We ran DFT-LDA on SrMgAg<sub>2</sub>Zn<sub>2</sub> (P-3m1) and found that its density of states N(E) averaged over approximately E<sub>F</sub> ± 0.2 eV is 0.425 states/eV per atom.

We ran PET-OMat-S (machine-learned potential) on Au<sub>2</sub>Ga<sub>2</sub>SSe<sub>3</sub> (C2) and found that its volume per atom is 25 Å³/atom.

We ran r2SCAN meta-GGA on Sc<sub>2</sub>NO (R-3m) and found that its room-temperature resistivity is 11 μΩ cm.

We ran PET-OMat-S (machine-learned potential) on Pd<sub>6</sub>CuAu<sub>2</sub>Zn<sub>3</sub> (Cmmm) (P = 10 GPa) and found that its volume per atom is 14 Å³/atom.